formula & space group & case & method & remark & result \\
\hline
α-aluminum(III) oxide & - & nitrogen at the oxygen position neighboring silicon at the aluminum position, charge state 0 & DFT-r2SCAN & such values missed their lab check & initial-state O 1s binding-energy shift from the perfect crystal (one atom 3.3 Å from the defect's centre) -0.19 eV; initial-state O 1s binding-energy shift from the perfect crystal (one atom 3.5 Å from the defect's centre) -0.19 eV \\
low-density a-InGaZnO₄ model with ρ = 4.75 g·cm⁻³ & - & O atom (bonded to 1 In and 3 Ga; 3.70 Å from the defect) at an O vacancy (charge +2; the missing O was bonded to 1 In, 1 Ga and 2 Zn; nearest metals Zn at 2.0 Å, Ga at 2.1 Å, Zn at 2.1 Å, In at 2.9 Å and Zn at 3.1 Å) & LAK on r2SCAN geometries & such values missed their lab check; a learned potential made the glass & quadrupole coupling C_Q of ¹⁷O 2.90 MHz \\
wurtzite GaN with 50% Sc on the cation sublattice & - & zero external stress, single Ga₂₄Sc₂₄N₄₈ SQS cell, concerted ferroelectric switching via layered hexagonal geometry & DFT (LDA) & the same calculation in r2SCAN+rVV10 missed its lab check; real films switch at far lower fields & intrinsic coercive field from the path's steepest slope (forward) 6.7 MV/cm; intrinsic coercive field from the path's steepest slope (backward) 6.6 MV/cm \\
reaction Al(CH3CH(CH2)CH3)3Cl* + TiCl3* → Al(CH3CH(CH2)CH3)2Cl* + Ti(CH3CH(CH2)CH3)Cl3* on Al-terminated γ-TiAl(110) & - & - & r2SCAN+rVV10//rev-vdW-DF2 & the same calculation in rev-vdW-DF2 missed its lab check; the energy of spin polarization is rev-vdW-DF2's; the slab's lower magnetic state isn't used & activation barrier from the separately adsorbed reactants 0.58 eV \\
bare W(110) vs. amorphous Si₃N₄, NH₂ and NH densities 4.3 and 4.3 nm⁻² & - & initial uptake of tricarbonyl(cycloheptatriene)molybdenum after the inhibitor trimethoxy(propyl)silane (100 Pa; a layer with a one-molecule gap in each cell wherever it stays), 10 Pa precursor partial pressure & transition-state theory on r2SCAN+rVV10 (no better than guessing on published processes) & this method missed its lab check on sticking probabilities; first steps on ideal surfaces, not a film's selectivity; one patch of a glass that a learned potential made; the slab has a lower form; this approach missed its lab check on selectivity & log10 of the uptake rate on W(110) over that on Si3N4 (150 °C) 13.5 \\
e + C(OH)₂ → OH + C(OH)+ + 2e (dissociative ionization, gas phase) & - & - & B2GP-PLYP-D3(BJ)//ωB97X-D3(BJ) & not checked against measurements & thermochemical threshold energy at 0 K 12.59 eV \\
GaN (gallium mononitride) & - & fluorine at the nitrogen position neighboring fluorine at the nitrogen position, lowest-energy configuration for each charge state & DFT-HSE06 & not checked against measurements & transition level above valence band (+2/0) 2.59 eV; pressure coefficient of the transition level's height above the valence band (+2/0) -7 meV/GPa; pressure coefficient of the transition level's depth below the conduction band (+2/0) 45 meV/GPa \\
reaction TeOF₃(g) + e⁻ → TeOF₂(g) + F⁻(g) & - & - & ωB97M-V//ωB97X-D3(BJ) & not checked against measurements & thermochemical threshold energy at 0 K -1.41 eV \\
amorphous In-Ga-Zn oxide (In:Ga:Zn = 4:2:3) & - & Zn atom (bonded to 4 O; 3.59 Å from the defect) at interstitial H (charge -1; as a hydroxyl; nearest metals In at 2.3 Å, Zn at 2.5 Å, In at 2.6 Å, Zn at 2.8 Å and In at 2.9 Å) & DFT-r2SCAN & such values missed their lab check; a learned potential made the glass; metals trap two of the electrons, and in HSE06 such forms are almost never as stable as charge +1; includes a lasting rearrangement of the glass & quadrupole coupling C_Q of ⁶⁷Zn 17.5 MHz; field-gradient asymmetry η 0.34 \\
Ta adatom on the C40 TaSi₂(101̄0) slab terminated by a layer of Si atoms & - & surface reconstructed within the as-cleaved cell, lowest-energy structure found & RPBE & not checked against measurements; its lowest form is Ta on Si's site plus Si adatom; this form of the face wouldn't be stable in equilibrium & effective formation energy (against the bulk, stoichiometric crystal at 300 °C) 1.54 eV \\
(110)-oriented germanium with hydrogen surface termination outside the reaction site & - & band of the Ge-H stretch of GeH bonded to three Ge (one mode per cell) at the reacting site after the step GeH3* → GeH* + H2(g) (at two bonded surface atoms (Ge-GeH3 and Ge-H)), slab model with a cell area of 1.4 nm² & rev-vdW-DF2 & the product may have lower forms & mean length of the stretching bonds 1.555 Å \\
peroxy linkage formed by self-trapped holes (charge state +2) in an amorphous oxide of Ga and Zn in the atomic ratio 5:1 & - & on atoms within a few Å of an O site at the VBM, initially bonded to Ga (1.88 Å), Ga (1.91 Å) and Zn (1.92 Å), EF at the CBM, relative to the defect-free film & DD-PBE0 & a learned potential made the glass; not checked against measurements, and a related check on crystals missed; one site in one model & formation energy (charge +2) 6.33 eV \\
a free-standing (011) film of 8 cation layers cut from polar orthorhombic (Pca21) Hf0.5Zr0.5O2 & - & polar axis c, Hf and Zr in alternate planes, 1×2 cell, with 1 × (OH⁻ added on the positive face and H⁺ added on the negative face) per 75 Å² cell & r2SCAN+rVV10 & not checked against measurements & mean bond length in cation layer 7 (counted from the polarization's positive face) 2.116 Å; mean bond length in cation layer 8 (counted from the polarization's positive face) 2.066 Å \\
HfO2 & Pca21 & C migration by the vacancy mechanism, path: the lowest for long-range travel along one line, on O's site, paired with a vacancy of O, charge -2 & DFT-PBEsol & a rival form or path lies close; not checked against measurements & lowest principal value of the saddle's elastic dipole less the ground state's orientation average (positive if it expands the crystal) -8.6 eV; middle principal value of the saddle's elastic dipole less the ground state's orientation average (positive if it expands the crystal) 3.8 eV; highest principal value of the saddle's elastic dipole less the ground state's orientation average (positive if it expands the crystal) 13.7 eV \\
polar orthorhombic (Pca21) Hf₀.₅Zr₀.₅O₂ with Cd on 3.12% of the cation sites and compensating vacancies on 1.56% of the O sites & - & at zero stress, one Zr₁₆Hf₁₅CdO₆₃ SQS realization, spatially uniform switching, roles of polar and spacer layers exchanged & DFT-PBEsol & not checked against measurements & energy of the reversed state relative to the start, with the dopants left in place 15.2 meV per formula unit; spontaneous polarization (half the charge switched along c) 51.0 μC/cm² \\
Ru(0001), with a quarter layer of O in hcp hollows (2×2) & - & Cl atom (bonded to Si, and to Ru of the surface) of intact adsorbed SiMe3Cl, coverage 0.99 per nm² & RPBE ΔSCF on r2SCAN+rVV10 geometries & not checked against measurements; at best metastable, as a reacted form is lower & core-level Cl 2p3/2 binding-energy shift (relative to Cl bonded to Si in gaseous SiMe3Cl, after adding the adsorbate-free surface's work function) -0.65 eV \\